Computed values

When the (100) surface plane of ZrFeCo (space group Imma) is calculated with DFT-r2SCAN, the surface energy is 2.34 J m⁻².
When the (021) surface plane of Hf₂CuGe₄ (space group Cmcm) is calculated with DFT (LDA), the surface energy is 1.78 J m⁻².
When the (010) surface plane of Ca₂AuN (space group Cmcm) is calculated with DFT-r2SCAN, the surface energy is 0.64 J m⁻².
We ran DFT-r2SCAN on the (310) surface plane of antiperovskite Ti₃TlC and found that its surface energy is 2.17 J m⁻².